Calculated properties

Si(110), with one H on each top Si atom, etch step (*Si)(*SiH)SiF2 + HF(g) → (*SiH)SiF3 + *SiH (HF breaking the Si-Si back bond; once the site has reacted with 1 HF), 1.25 nm² cell by transition-state theory on r2SCAN+rVV10 (remark: this method missed its lab check on barriers; a higher saddle may lie on the way) -> log10 of the rate of passage through the TS in s⁻¹ per free site from the gas-phase reactant at 1 Torr and 25 °C -12.3, log10 of the rate of passage through the TS in s⁻¹ per free site from the gas-phase reactant at 1 Torr and 250 °C -5.9, log10 of the rate of passage through the TS in s⁻¹ per free site from the gas-phase reactant at 1 Torr and 600 °C -2.4, log10 of the rate constant in s⁻¹ for reaction from the adsorbed state at 25 °C -7.6, log10 of the rate constant in s⁻¹ for reaction from the adsorbed state at 250 °C 0.6, log10 of the rate constant in s⁻¹ for reaction from the adsorbed state at 600 °C 5.0